First-principles data

Formula	Symmetry	System	Method	Remark	Result
an O vacancy near the interface of amorphous Al2O3 on bixbyite In2O3(001)	-	3.1 Å into the amorphous Al2O3 from interface 2, at a site bonded to 3 Al	TASK	one site in one model; shallow levels aren't counted; a lower structure may be missing	stable charge across the gap of bixbyite In2O3 2 e
abstraction reaction H + Cu(Me-amd) → H₂ + Cu(CH₃NC(CH₃)NCH₂) (gas phase)	-	Me-amd: N,N'-dimethylacetamidinate	ωB97X-D3(BJ)	-	Hirshfeld charge on the Cu in the first product 0.34 e; H-H distance (new bond in the second product) 0.76 Å; H-H Mayer bond order (new bond in the second product) 1.00
Al₃Ti	I4/mmm, tetragonal	antisite mixing between the sublattices, D0₂₂, order parameter η = 0.89, η = 1 for full order and 0 for a random solution, moments initially aligned	PBEsol	relaxed without spin	density of states at the Fermi level 0.49 states/(eV atom); energy above the perfect crystal 0.055 eV/atom
H₂ on Ru(101̄5) in the presence of preadsorbed acac (2.4 ligands/nm²)	-	1.69 nm² cell, acac: acetylacetonate	r2SCAN+rVV10//rev-vdW-DF2	the same calculation in rev-vdW-DF2 missed its lab check on clean surfaces; it may split as it lands	adsorption energy (negative if bound) -0.73 eV
Si0.5Ge0.5(100)-(2×1), with one H on each dimer atom	-	etch step (*Ge)(*Si)(*SiH)GeF + HF(g) → (*Ge)(*SiH)GeF2 + *SiH (HF breaking the Ge-Si back bond), at the Ge that starts bonded to F at 1.77, Si at 2.40, Si at 2.46 and Ge at 2.44 Å, whose 2.40 Å bond breaks, 1.22 nm² cell	transition-state theory on RPBE//r2SCAN+rVV10	r2SCAN+rVV10 missed its lab check on barriers; one random arrangement of the alloy	log10 of the rate of crossing the barrier in s⁻¹ (from the gas at 1 Torr, per free site, 25 °C) -22.9; log10 of the rate of crossing the barrier in s⁻¹ (from the gas at 1 Torr, per free site, 250 °C) -11.8; log10 of the rate of crossing the barrier in s⁻¹ (from the gas at 1 Torr, per free site, 600 °C) -5.8; log10 of the rate constant of crossing the barrier in s⁻¹ (from the adsorbed state, 25 °C) -15.7
α-cristobalite SiO2(101) with 4.9 single silanols per nm²	-	reaction Zn-O-H* + LaCp3 → Zn-O-La(C5H5)2* + CpH (next cycle's ligand exchange; following O-H* + ZnMe2 → O-ZnMe* + CH4 and then O-ZnMe* + H2O → O-Zn(OH)* + CH4; the grafted Zn is bonded to one O and one OH of the surface), 1.63 nm² cell	transition-state theory on r2SCAN+rVV10	this method missed its lab check on barriers; other bonds change too; the products lie above the transition state	log10 of the rate constant of crossing the barrier in s⁻¹ (from the adsorbed state, 100 °C) 9.5; log10 of the rate constant of crossing the barrier in s⁻¹ (from the adsorbed state, 200 °C) 10.3; log10 of the rate constant of crossing the barrier in s⁻¹ (from the adsorbed state, 300 °C) 10.8; log10 of the rate constant of crossing the barrier in s⁻¹ (from the adsorbed state, 400 °C) 11.1
OsAl	Pm3̄m, cubic	Au on the Al site, rich limits from the elemental reference phases or the onset of spontaneous vacancy formation, neglecting secondary compound phases	PBEsol on r2SCAN geometries	not checked against measurements	solution energy (Os-rich, Au from bulk Au) 2.02 eV; solution energy (Al-rich, Au from bulk Au) 2.72 eV
wurtzite GaN	P63mc	Mn on Ga's site next to O on N's site, charge +1, spin 2, about Cs symmetry, nucleus: Ga with 4 N at 1.94 to 1.98 Å, 3.13 Å from the atom with the most spin, mean of 2 alike	PBEsol on HSE06 geometries	the isotropic part lacks core polarization	isotropic ⁶⁹Ga hyperfine coupling a 10.7 MHz; axial ⁶⁹Ga hyperfine coupling b (A∥ = a + 2b) 0.69 MHz
amorphous In-Ga-Zn-O (In:Ga:Zn = 2:1:1)	-	O atom (bonded to 1 In, 1 Ga and 2 Zn; 3.10 Å from the defect) at an O vacancy (charge +2; the missing O was bonded to 1 In, 2 Ga and 1 Zn; nearest metals Ga at 2.1 Å, Ga at 2.3 Å, In at 2.7 Å, Ga at 3.0 Å and Zn at 3.0 Å)	r2SCAN	not checked against measurements; a learned potential made the glass; includes a lasting rearrangement of the glass; without the cell's charged background, about 0.2 eV higher per unit of positive charge; with the core hole its sign may differ	initial-state O 1s binding-energy shift (relative to its element's mean in the defect-free film) 0.24 eV; initial-state O 1s binding-energy shift (relative to the same atom without the defect) 0.33 eV
a-InZnO (In:Zn = 1:5)	-	Zn atom (bonded to 4 O; 3.49 Å from the defect) at interstitial H (charge -1; as H on metal; nearest metals Zn at 1.7 Å, Zn at 1.7 Å, Zn at 2.1 Å, Zn at 2.6 Å and In at 3.1 Å)	r2SCAN	not checked against measurements; a learned potential made the glass; usually not the lowest form at this charge; without the cell's charged background, about 0.2 eV higher per unit of positive charge; with the core hole its sign may differ	initial-state Zn 1s binding-energy shift (relative to its element's mean in the defect-free film) -0.11 eV; initial-state Zn 1s binding-energy shift (relative to the same atom without the defect) 0.00 eV
clean Rh(111) surface after uptake of 16.1 Br atoms/nm²	-	surface area of 0.75 nm² per cell	r2SCAN+rVV10	a rebuilt layer, which a real surface needn't reach; r2SCAN+rVV10's magnetism here may be an artefact	mean Bader charge (added Br bonded to 1 Rh) -0.24 e; mean Br-Rh bond length (added Br bonded to 1 Rh) 2.426 Å
a-InZnO (In:Zn = 2:1)	-	O atom (bonded to 3 In and 1 Zn; 2.51 Å from the defect) at interstitial H (charge -1; as H on metal; nearest metals Zn at 1.7 Å, In at 2.1 Å, In at 2.2 Å, In at 3.0 Å and In at 3.0 Å)	HSE06 on r2SCAN geometries	such values missed their lab check; a learned potential made the glass; usually not the lowest form at this charge	quadrupole coupling C_Q of ¹⁷O -1.89 MHz